Computed values

formula  symmetry  case  functional  remark  result
bare (110) face of tungsten  -  reaction AlMe2(OiPr) → AlC4H10O* + CH3* (AlMe2(OiPr) = isopropoxodimethylaluminium), surface cell area 1.13 nm²  r²SCAN+rVV10  not checked against measurements  reaction energy from the separated reactants to the adsorbed products, with the surface annealed -3.46 eV
interstitial H in amorphous InGaZnO4  -  168-atom sample no. 4  r2SCAN  a learned potential made the glass; the activation energy is too high, to judge by measurements  long-range diffusion barrier relative to the most stable site, q = +1 1.42 eV
aqueous cleavage of the Si-H bond of Si(SiH3)(CH3)(OH)-H (a cluster model of silicon with carbon) by HF  -  3 extra explicit H2O, [etchant] = 1 M, associative pathway  r²SCAN-D4/SMD//B3LYP-D4  this method missed its lab check; in ωB97M-V/SMD it lies below a neighboring minimum, so is no barrier from that side  free energy of TS1 with respect to the isolated reactants at 25 °C (Si–F formation with 2 H transfers) 61.1 kJ mol⁻¹
dipolar dissociation (DD) channel e + HOCH<sub>2</sub>CH<sub>2</sub>OH → H⁻ + [HOCH<sub>2</sub>CH<sub>2</sub>O]⁺ + e (gas phase, rearranged cation)  -  parent molecule: ethylene glycol  r²SCAN-D4//ωB97X-D3(BJ)  not checked against measurements  thermochemical threshold at 0 K 10.07 eV
c-Si  -  complex formed by an interstitial O atom and an interstitial O atom, lowest-energy configuration for each charge state  HSE06  -  relaxation volume ΔV<sub>rel</sub> of the 0 charge state 20.0 Å3; biaxial strain coefficient of the formation energy, (001) plane, tensile strain positive, charge state q = 0 -154 meV/%; rate of change of the formation energy with uniaxial-stress tensile strain along [110], q = 0, lowest value over orientations -150 meV/%; strain derivative of the defect formation energy for uniaxial stress along [110] (tensile strain positive), charge state 0, maximum over defect orientations 7 meV/%
gaseous 1,2,4-triazole  -  N atom (bonded to H, C and N), free molecule  HSE06 ΔSCF on r²SCAN+rVV10 geometries  -  N 1s core-electron binding energy (CEBE) relative to vacuum after calibration to a single measured line 407.68 eV; nitrogen 1s core-electron binding energy shift (ΔCEBE) from N bonded to 3 H in gaseous NH<sub>3</sub> 2.16 eV
TiBr<sub>3</sub> adsorbed on the Si-terminated TiSi(210) surface (b < c < a)  -  -  detailed balance with unit sticking on rev-vdW-DF2  this method missed its lab check on binding energies  log10(k<sub>d</sub>/s⁻¹) for desorption at 200 °C -17.0; log10(k<sub>d</sub>/s⁻¹) for desorption at 300 °C -10.9; log10(k<sub>d</sub>/s⁻¹) for desorption at 400 °C -6.7
amorphous Al2O3  -  one Kr atom, at one cell's lowest site, centred 2.48 Å from the nearest atom of the undisturbed glass, closest contact Kr to O 2.71 Å  r²SCAN+rVV10  not checked against measurements; a learned potential made the glass  solution energy E<sub>sol</sub> (gas-phase reference, negative = bound) 1.19 eV; zero-point energy correction to the solution energy 0.02 eV
(Mg, La) co-substituted perovskite SrHfO<sub>3</sub> (1 Mg on Hf sites and 2 La on Sr sites per 8 formula units)  -  minimum-energy configuration among those sampled, fully optimized, P1 symmetry, a ≤ b ≤ c in pseudocubic notation, monodomain, clamped-cell response at 0 K  r²SCAN+rVV10 with PBEsol's Born charges and ε∞  not checked against measurements  a-axis relative permittivity between −1 and +1 MV/cm 26.6; induced dipole moment per unit volume along a at 1 MV/cm (stiffer bias polarity) 2.27 μC/cm2; stored energy density ∫E dP from 0 to 1 MV/cm along a, in the stiffer sense 1.12 J/cm³; field-induced polarization along a at 1 MV/cm (softer sense) 2.27 μC/cm2; stored energy density ∫E dP from 0 to 1 MV/cm along a, in the softer sense 1.14 J/cm³
orthorhombic TiSi<sub>2</sub>  No. 63  interstitial H diffusion  PBEsol on rescaled r²SCAN geometries  not checked against measurements  migration energy E<sub>m</sub> within the (010) plane excluding ZPE 0.25 eV; E<sub>m</sub> in the (010) plane (incl. r2SCAN ZPE) 0.21 eV
the reaction CHNH2* → CNH2* + H* on Mo(111)  -  -  RPBE//rev-vdW-DF2  -  forward activation barrier from the adsorbed reactant 0.37 eV
aqueous cleavage of the Si-N bond of SiCl(OH)2-NHSiH3 (a cluster model of nitride with leftover Cl) by H3PO4  -  3 extra explicit H2O, [etchant] = 1 M, associative pathway  ωB97M-V/C-PCM//B3LYP-D4  this method missed its lab check; the change with temperature is unreliable; ωB97M-V's Si-N barriers are far below those from measured etch rates  log₁₀(k<sub>TST</sub>/s⁻¹) per bond (80 °C, [etchant] = 1 M) 5.9; log₁₀(k<sub>TST</sub>/s⁻¹) per bond (160 °C, [etchant] = 1 M) 5.1
WO<sub>2</sub>I<sub>2</sub>_ads → WO<sub>2</sub>I_ads + I_ads on silicon-terminated tetragonal WSi<sub>2</sub>(112)  -  -  harmonic transition-state theory on r²SCAN+rVV10//rev-vdW-DF2  the same calculation in rev-vdW-DF2 missed its lab check on barriers; the saddle is mainly another motion than the bond's breaking  log10 k<sub>b</sub> (s⁻¹ per site, unit coverages) at 300 °C 2.0; log10 of the reaction probability per gas-surface collision at 300 °C 0.0
cubic perovskite SrTiO<sub>3</sub>  -  interstitial Ta atom  r2SCAN  the spin is unsure; a lower state may be missing  unpaired-electron count n<sub>unp</sub> at a net charge of +5 0.0; unpaired-electron count n<sub>unp</sub> at a net charge of +4 1
gas-phase dissociative ionization e⁻ + BMeF → BMe⁺ + F + 2 e⁻  -  -  r²SCAN-D4//ωB97X-D3(BJ)  not checked against measurements  thermochemical threshold at 0 K 14.71 eV
aqueous reaction with reactants CH<sub>3</sub>C(O)OOH and SiH(OH)<sub>3</sub> and products CH<sub>3</sub>COOH and Si(OH)<sub>4</sub>  -  1 molar in pure water, molecules treated as undissociated, explicit solvent omitted  LC-ωPBE-D3(BJ)/SMD//B3LYP-D4  checked against only a few measurements  reaction Gibbs energy Δ<sub>r</sub>G at 25 °C -451.0 kJ mol⁻¹
elementary step *SiH<sub>3</sub>N(C(CH<sub>3</sub>)(NCH(CH<sub>3</sub>)<sub>2</sub>))(CH(CH<sub>3</sub>)<sub>2</sub>) → *SiH<sub>3</sub> + *iPr-amd on the Si termination of NiSi<sub>2</sub>(111)  -  iPr-amd: N,N'-diisopropylacetamidinate  rev-vdW-DF2  -  stretched N-Si bond length in the TS geometry (bond breaking) 1.99 Å; abs(ν<sub>imag</sub>) at the TS, rigid slab 155 cm^-1; q<sub>ads</sub>(TS), net Bader charge -0.40 e; change in forward activation energy on including zero-point energy -0.01 eV
2H-MoSe<sub>2</sub>  No. 194  Ga substitutional on Mo  HSE06  not checked against measurements  most positive thermodynamically stable charge state 0.00 e; q<sub>min</sub> (lowest stable charge state) -2 e
Hf(OEt)4 adsorbed on Ru(0001), with a quarter layer of O in hcp hollows (2×2)  -  not dissociated, surface concentration 0.57E14 cm-2  rev-vdW-DF2  -  closest bonding distance of adsorbate Hf to surface Ru 2.81 Å
half-Heusler MgAuSn  F-43m  r2SCAN structure  r2SCAN  -  ⟨v<sub>F</sub>⟩ 11.3 ×10⁵ m/s
H<sub>2</sub>O/TiC(100) adsorption system with a bare substrate  -  not dissociated, surface concentration 0.82E14 cm-2  r²SCAN+rVV10  -  closest bonding distance of adsorbate O to surface Ti 2.29 Å; maximum adsorption-induced O–H bond length change 0.007 Å
OSG network (SiCOH) of composition Si<sub>30</sub>C<sub>10</sub>O<sub>55</sub>H<sub>30</sub> with a third as many CH3 groups as silicon atoms  -  one NO molecule, lowest-energy solute site in one amorphous cell, centred 2.87 Å from the nearest atom of the solute-free host, minimum solute–host separation r(O–H) = 2.79 Å  PBE0-D3(BJ) on r²SCAN+rVV10 geometries  not checked against measurements; the glass is a bond-switching model; the search can miss sites where the gas takes an electron or reacts  solution energy E<sub>sol</sub> (gas-phase reference, negative = bound) -0.25 eV
beta-Si<sub>3</sub>N<sub>4</sub>  -  S substitutional on N, charge -3, on the N site with 3 Si at 1.73 to 1.74 Å, atom: N with 3 Si at 1.70 to 1.98 Å, 2.9 Å from the defect  HSE06 ΔSCF on r²SCAN geometries  such values missed their lab check  N 1s XPS chemical shift vs. the equivalent site in the defect-free crystal -2.54 eV; N 1s binding energy minus its site-averaged value in the defect-free lattice -2.44 eV
zinc-blende SiGe  F-43m  Y on Si's site, an ordered alloy, net spin 1 μB at charge 0 and 0 μB at charge -1  r2SCAN  this method missed its lab check  acceptor ionization energy (0/-) 0.22 eV; trap depth E<sub>c</sub> − E<sub>t</sub> (0/-) 0.55 eV